DFT results

compound, space group, theory, remark, formation energy [eV per atom], measured
Mg3PSb, P3m1, RPBE, doubtful: it includes the strain energy of another functional's geometry, -0.46, -
hexagonal Gd2O3, P-3m1, MACE-MPA-0+D3(BJ) (machine-learned potential), -, -3.69, Gd2O3 (Ia-3): formation enthalpy = -1817.1 kJ/mol (298 K)
AgNiPdSn, P3m1, DFT-PBEsol, -, 0.14, -
CuSn2ZnO4, P4mm, AM05, doubtful: it includes the strain energy of another functional's geometry, -0.99, -
In2GaP2Sb, P3m1, DFT-PBEsol, -, -0.18, -
Cd2AsBr, P3m1, SevenNet-0 (machine-learned potential), -, -0.40, -
LiTlCl3, Fm-3m, MACE-MPA-0 (machine-learned potential), -, -0.98, -
Nb3VC2, P3m1, DFT (LDA), -, -0.51, -